Calculated properties

When Sr2HfTiO6 in Fm-3m is calculated with r2SCAN, the energy relative to the Amm2 structure is -9.50 meV/atom.

When Pb2HfTiO6 in R3m is calculated with SCAN (remark: doubtful: it includes the strain energy of another functional's geometry), the energy relative to the Amm2 structure is -1.86 meV/atom.

When rhombohedral BaO$_3$Ti is calculated with SevenNet-l3i5+D3(BJ) (machine-learned potential), the energy relative to the Amm2 structure is -0.30 meV/atom.

When SiSn in P63mc is calculated with r²SCAN+rVV10 (remark: doubtful: it includes the strain energy of another functional's geometry), the energy relative to the Amm2 structure is -233.3 meV/atom.

When O$_6$Pb$_2$TiZr in P4mm is calculated with r2SCAN, the energy relative to the Amm2 structure is -7.55 meV/atom.

We ran SevenNet-l3i5 (machine-learned potential) on Hf$_2$LaNaO$_6$ in Amm2 (relaxed from the Cm phase) and found that its energy relative to the Amm2 structure is 0.00 meV/atom.

We ran PET-OMAD-S (machine-learned potential) on ordered Ba0.5Ca0.5ZrO3 in P4/mmm, #123 and found that its energy relative to the Amm2 structure is 21.51 meV/atom.

When KBiHf2O6 in Fm-3m is calculated with PBEsol, the energy relative to the Amm2 structure is 152.2 meV/atom.

When TaW in R$\bar{3}$m is calculated with PBEsol (remark: doubtful: it includes the strain energy of another functional's geometry), the energy relative to the Amm2 structure is 489.1 meV/atom.

When CuAu-type In$_{0.5}$Ga$_{0.5}$As is calculated with PBE+rVV10L (remark: doubtful: it includes the strain energy of another functional's geometry), the energy relative to the Amm2 structure is 3.18 meV/atom.

We ran PET-OMat-S (machine-learned potential) on AlNi in Amm2 (relaxed from Pm) and found that its energy relative to the Amm2 structure is 0.00 meV/atom.

We ran PBEsol on CsNbO$_3$ in R3m (remark: doubtful: it includes the strain energy of another functional's geometry) and found that its energy relative to the Amm2 structure is 29.21 meV/atom.

When BaO$_6$PbZr$_2$ in P4/mmm is calculated with LDA, the energy relative to the Amm2 structure is 17.96 meV/atom.

We ran PBE on O$_6$Sr$_2$TiZr in P4mm (remark: doubtful: it includes the strain energy of another functional's geometry) and found that its energy relative to the Amm2 structure is 7.30 meV/atom.

We ran PW91 on tetragonal perovskite O$_3$RbTa (remark: doubtful: it includes the strain energy of another functional's geometry) and found that its energy relative to the Amm2 structure is -0.31 meV/atom.

We ran MACE-MPA-0 (machine-learned potential) on KO$_6$Sn$_2$Y in Amm2 (relaxed from the Cm phase) and found that its energy relative to the Amm2 structure is 0.00 meV/atom.